First-principles data

Crystal & Symmetry & Case & Theory & ΔHf [eV/atom] \\
\hline
Ru36C & P-3m1 & no spin & r2SCAN meta-GGA & 0.05 \\